* tetragonal Sc₂MgPt₄In [P4/mmm, no. 123]: DFT-r2SCAN interband ε2 (3 eV) 6.8, interband ε2 (5 eV) 10
* LaCu2AlSi [P4/nmm]: DFT-r2SCAN interband ε2 (0.5 eV) 51, interband ε2 (0.75 eV) 31, interband ε2 (1 eV) 21, interband ε2 (1.25 eV) 16, interband ε2 (1.5 eV) 12, interband ε2 (2 eV) 15
* Y4InSi3 [Pmm2]: DFT-r2SCAN interband ε2 (0.5 eV) 25, interband ε2 (0.75 eV) 26, interband ε2 (1 eV) 20, interband ε2 (1.25 eV) 14, interband ε2 (1.5 eV) 10, interband ε2 (2 eV) 12
* tetragonal Ba₂Pt₃ZnSn₄ [P4̄m2, no. 115]: DFT-r2SCAN interband ε2 (0.5 eV) 48, interband ε2 (0.75 eV) 31, interband ε2 (1 eV) 24, interband ε2 (1.25 eV) 21, interband ε2 (1.5 eV) 22, interband ε2 (2 eV) 16
* orthorhombic La₂Au₅Al₃ [Ibam, no. 72]: DFT-r2SCAN interband ε2 (0.5 eV) 135, interband ε2 (0.75 eV) 60, interband ε2 (1 eV) 36, interband ε2 (1.25 eV) 30, interband ε2 (1.5 eV) 21, interband ε2 (2 eV) 11
* tetragonal Mo₅Sb₄ [I4/m, no. 87]: DFT-r2SCAN interband ε2 (0.5 eV) 32, interband ε2 (0.75 eV) 33, interband ε2 (1 eV) 36, interband ε2 (1.25 eV) 25, interband ε2 (1.5 eV) 21, interband ε2 (2 eV) 18
* orthorhombic W₃Mo₅ [Cmmm, no. 65]: DFT-r2SCAN interband ε2 (3 eV) 24, interband ε2 (5 eV) 26
* monoclinic HfAu₅ [C2/m, no. 12]: DFT-r2SCAN interband ε2 (0.5 eV) 37, interband ε2 (0.75 eV) 34, interband ε2 (1 eV) 28, interband ε2 (1.25 eV) 24, interband ε2 (1.5 eV) 17, interband ε2 (2 eV) 15
* cubic LaAgAuSn [F4̄3m, no. 216]: DFT-r2SCAN interband ε2 (3 eV) 8.6, interband ε2 (5 eV) 7.2
* hexagonal Ta₄InC₂As [P6̄m2, no. 187]: DFT-r2SCAN interband ε2 (0.5 eV) 56, interband ε2 (0.75 eV) 28, interband ε2 (1 eV) 31, interband ε2 (1.25 eV) 28, interband ε2 (1.5 eV) 19, interband ε2 (2 eV) 18
* monoclinic Ba₂PtCu [P2₁/m, no. 11]: DFT-r2SCAN interband ε2 (0.5 eV) 17, interband ε2 (0.75 eV) 12, interband ε2 (1 eV) 13, interband ε2 (1.25 eV) 17, interband ε2 (1.5 eV) 16, interband ε2 (2 eV) 11
* hexagonal YCo₃Zn₂ [P6/mmm, no. 191]: DFT-r2SCAN interband ε2 (0.5 eV) 45, interband ε2 (0.75 eV) 48, interband ε2 (1 eV) 45, interband ε2 (1.25 eV) 28, interband ε2 (1.5 eV) 22, interband ε2 (2 eV) 18
* hexagonal YNi₂Rh₃ [P6/mmm, no. 191]: DFT-r2SCAN interband ε2 (3 eV) 13, interband ε2 (5 eV) 5.3
* orthorhombic Sr₂PtAgAl₄ [Amm2, no. 38]: DFT-r2SCAN interband ε2 (3 eV) 11, interband ε2 (5 eV) 4.7
* monoclinic Y₃Sc₇Ni₄ [C2/m, no. 12]: DFT-r2SCAN interband ε2 (0.5 eV) 75, interband ε2 (0.75 eV) 41, interband ε2 (1 eV) 30, interband ε2 (1.25 eV) 26, interband ε2 (1.5 eV) 22, interband ε2 (2 eV) 17
* trigonal LaCu₂P₂ [P3̄m1, no. 164]: DFT-r2SCAN interband ε2 (0.5 eV) 19, interband ε2 (0.75 eV) 8.8, interband ε2 (1 eV) 11, interband ε2 (1.25 eV) 11, interband ε2 (1.5 eV) 9.8, interband ε2 (2 eV) 8.1
* orthorhombic YPd₃Au₄ [Immm, no. 71]: DFT-r2SCAN interband ε2 (3 eV) 13, interband ε2 (5 eV) 7.2
* tetragonal Ca₂Ir₃PdSn₄ [P4̄m2, no. 115]: DFT-r2SCAN interband ε2 (3 eV) 7.6, interband ε2 (5 eV) 5.8
* tetragonal TiTa₃Mo₂ [P4/mmm, no. 123]: DFT-r2SCAN interband ε2 (0.5 eV) 83, interband ε2 (0.75 eV) 66, interband ε2 (1 eV) 39, interband ε2 (1.25 eV) 34, interband ε2 (1.5 eV) 24, interband ε2 (2 eV) 21
* rhombohedral PdAuSe₂ [R3̄m, no. 166]: DFT-r2SCAN interband ε2 (3 eV) 8.2, interband ε2 (5 eV) 7.1
* monoclinic Mg₃Au₂Ga₄ [C2/m, no. 12]: DFT-r2SCAN interband ε2 (0.5 eV) 79, interband ε2 (0.75 eV) 50, interband ε2 (1 eV) 43, interband ε2 (1.25 eV) 39, interband ε2 (1.5 eV) 30, interband ε2 (2 eV) 28
* YPdPtSi2 [P4/nmm]: DFT-r2SCAN interband ε2 (3 eV) 9.4, interband ε2 (5 eV) 7.9
* rhombohedral Ru₂Pt₃ [R3̄m, no. 166]: DFT-r2SCAN interband ε2 (0.5 eV) 187, interband ε2 (0.75 eV) 108, interband ε2 (1 eV) 74, interband ε2 (1.25 eV) 61, interband ε2 (1.5 eV) 59, interband ε2 (2 eV) 28
* tetragonal Ba₂Pd₄Zn₃In [P4̄m2, no. 115]: DFT-r2SCAN interband ε2 (3 eV) 7.0, interband ε2 (5 eV) 3.7
* tetragonal PrRu₂Ge₂ [I4/mmm, no. 139]: DFT-r2SCAN interband ε2 (3 eV) 9.4, interband ε2 (5 eV) 9.4
* orthorhombic LaNiAl [Pnma, no. 62]: DFT-r2SCAN interband ε2 (3 eV) 17, interband ε2 (5 eV) 7.2
* tetragonal Mg₅InAl₂ [I4/mcm, no. 140]: DFT-r2SCAN interband ε2 (0.5 eV) 167, interband ε2 (0.75 eV) 105, interband ε2 (1 eV) 72, interband ε2 (1.25 eV) 48, interband ε2 (1.5 eV) 35, interband ε2 (2 eV) 19
* monoclinic Sc₆As₃P₂Se [C2/m, no. 12]: DFT-r2SCAN interband ε2 (0.5 eV) 0.72, interband ε2 (0.75 eV) 1.1, interband ε2 (1 eV) 3.5, interband ε2 (1.25 eV) 7.7, interband ε2 (1.5 eV) 9.4, interband ε2 (2 eV) 11
* orthorhombic Pd₅Pt₆Zn [Immm, no. 71]: DFT-r2SCAN interband ε2 (0.5 eV) 147, interband ε2 (0.75 eV) 82, interband ε2 (1 eV) 58, interband ε2 (1.25 eV) 42, interband ε2 (1.5 eV) 32, interband ε2 (2 eV) 20
* tetragonal Ru₅Ga₄Ge [P4/mmm, no. 123]: DFT-r2SCAN interband ε2 (3 eV) 12, interband ε2 (5 eV) 6.1
* monoclinic GeIrSe₄ [C2/m, no. 12]: r2SCAN+rVV10 interband ε2 (0.5 eV) 22, interband ε2 (0.75 eV) 13, interband ε2 (1 eV) 9.5, interband ε2 (1.25 eV) 4.4, interband ε2 (1.5 eV) 2.1, interband ε2 (2 eV) 7.5
* tetragonal Y₃Pt₁₂Ga [P4/mmm, no. 123]: DFT-r2SCAN interband ε2 (3 eV) 17, interband ε2 (5 eV) 10